First-principles data

Calculations on TlFe(AsO₄)₂ in No. 119 with r2SCAN+U shifted to the HSE06 gap yield a direct absorption edge (α = 1 μm⁻¹) of 3.63 eV, a calculated absorption threshold measured from the band-gap energy of 0.20 eV, a direct absorption edge (α = 10 μm⁻¹) of 3.81 eV, a direct optical absorption coefficient α at λ = 589 nm of 0.00 per μm and an ideal solar cell efficiency for a 0.5 μm thick absorber with direct absorption only of 0.8 %. With r2SCAN shifted to the HSE06 gap, we obtain for NaAmMo₂O₈ in No. 82 a direct absorption edge (α = 1 μm⁻¹) of 3.47 eV, a calculated absorption threshold measured from the band-gap energy of 0.07 eV, a direct absorption edge (α = 10 μm⁻¹) of 3.57 eV, a direct optical absorption coefficient α at λ = 589 nm of 0.00 per μm and an ideal solar cell efficiency for a 0.5 μm thick absorber with direct absorption only of 0.8 %. Calculations on C₆H₁₀N₄O₈S₂Zn in No. 2 with r2SCAN+rVV10 shifted to the HSE06 gap yield a direct absorption edge (α = 1 μm⁻¹) of 6.24 eV, a calculated absorption threshold measured from the band-gap energy of 0.05 eV, a direct absorption edge (α = 10 μm⁻¹) of 6.30 eV, a direct optical absorption coefficient α at λ = 589 nm of 0.00 per μm and an ideal solar cell efficiency for a 0.5 μm thick absorber with direct absorption only of 0.0 %. Calculations on LaAl₃O₆ in No. 15 with r2SCAN shifted to the HSE06 gap yield a direct absorption edge (α = 1 μm⁻¹) of 6.04 eV, a calculated absorption threshold measured from the band-gap energy of 0.34 eV, a direct absorption edge (α = 10 μm⁻¹) of 6.76 eV, a direct optical absorption coefficient α at λ = 589 nm of 0.00 per μm and an ideal solar cell efficiency for a 0.5 μm thick absorber with direct absorption only of 0.0 %. With r2SCAN shifted to the HSE06 gap, we obtain for apatite-type Ba₅(PO₄)₃Br a direct absorption edge (α = 1 μm⁻¹) of 6.99 eV, a calculated absorption threshold measured from the band-gap energy of 0.27 eV, a direct absorption edge (α = 10 μm⁻¹) of 7.33 eV, a direct optical absorption coefficient α at λ = 589 nm of 0.00 per μm and an ideal solar cell efficiency for a 0.5 μm thick absorber with direct absorption only of 0.0 %. With r2SCAN shifted to the HSE06 gap, we obtain for Pa2N3F in C2/m a direct absorption edge (α = 1 μm⁻¹) of 3.07 eV, a calculated absorption threshold measured from the band-gap energy of 0.13 eV, a direct absorption edge (α = 10 μm⁻¹) of 3.35 eV, a direct optical absorption coefficient α at λ = 589 nm of 0.00 per μm and an ideal solar cell efficiency for a 0.5 μm thick absorber with direct absorption only of 3.7 %. With r2SCAN+U+rVV10 shifted to the HSE06 gap, we obtain for TlFeBr₄ in No. 141 a direct absorption edge (α = 1 μm⁻¹) of 2.81 eV, a calculated absorption threshold measured from the band-gap energy of 0.01 eV, a direct absorption edge (α = 10 μm⁻¹) of 2.92 eV, a direct optical absorption coefficient α at λ = 589 nm of 0.00 per μm and an ideal solar cell efficiency for a 0.5 μm thick absorber with direct absorption only of 6.8 %. With r2SCAN shifted to the HSE06 gap, we obtain for LiGdCr2O8 in I-4m2 a direct absorption edge (α = 1 μm⁻¹) of 3.67 eV, a calculated absorption threshold measured from the band-gap energy of 0.22 eV, a direct absorption edge (α = 10 μm⁻¹) of 4.12 eV, a direct optical absorption coefficient α at λ = 589 nm of 0.00 per μm and an ideal solar cell efficiency for a 0.5 μm thick absorber with direct absorption only of 0.7 %.